Computed values

CN₂OTe₂ (P2₁2₁2₁)
functional: r²SCAN+D3(BJ)
onset of strong absorption (10 per μm): 1.296 eV
reflectance at 589 nm: 26.91 %
refractive index at 589 nm: 1.364
extinction coefficient at 589 nm: 1.370
refractive index at 193 nm: 2.098
extinction coefficient at 193 nm: 0.984

SrPbPI (Pmm2)
functional: HISS
onset of strong absorption (10 per μm): 2.178 eV
reflectance at 589 nm: 27.93 %
refractive index at 589 nm: 3.216
extinction coefficient at 589 nm: 0.275
refractive index at 193 nm: 1.360
extinction coefficient at 193 nm: 1.436

SiC₂N₄ (Pn3̄m), ε_biax = +3.6% in the (111) plane
functional: r2SCAN
onset of strong absorption (10 per μm): 4.858 eV
reflectance at 589 nm: 6.932 %
refractive index at 589 nm: 1.715
extinction coefficient at 589 nm: 0.000
refractive index at 193 nm: 1.684
extinction coefficient at 193 nm: 1.229

Sr2SnH8 (C2/m)
functional: r2SCAN
onset of strong absorption (10 per μm): 3.916 eV
reflectance at 589 nm: 11.53 %
refractive index at 589 nm: 2.028
extinction coefficient at 589 nm: 0.000
refractive index at 193 nm: 1.952
extinction coefficient at 193 nm: 1.263

Cd₂As₂O₇ (P1̄), constrained to the Mg₂As₂O₇ lattice
functional: PBEsol
onset of strong absorption (10 per μm): 3.737 eV
reflectance at 589 nm: 14.38 %
refractive index at 589 nm: 2.220
extinction coefficient at 589 nm: 0.059
refractive index at 193 nm: 2.121
extinction coefficient at 193 nm: 0.649

LaSeO (Cmce), constrained to the LaSO lattice
functional: GW (G0W0@HSE06)
onset of strong absorption (10 per μm): 3.415 eV
reflectance at 589 nm: 20.03 %
refractive index at 589 nm: 2.620
extinction coefficient at 589 nm: 0.000
refractive index at 193 nm: 2.417
extinction coefficient at 193 nm: 1.026

Ca₂Si₃O₈ (C2/m), ε_biax = +1% in the (001) plane
functional: B3PW91
onset of strong absorption (10 per μm): 8.056 eV
reflectance at 589 nm: 6.705 %
refractive index at 589 nm: 1.699
extinction coefficient at 589 nm: 0.000
refractive index at 193 nm: 1.865
extinction coefficient at 193 nm: 0.000

Cd3HgS4 (Amm2), +0.75% biaxial strain in the (010) plane
functional: v2-sregTM
onset of strong absorption (10 per μm): 2.435 eV
reflectance at 589 nm: 20.91 %
refractive index at 589 nm: 2.639
extinction coefficient at 589 nm: 0.325
refractive index at 193 nm: 2.209
extinction coefficient at 193 nm: 1.514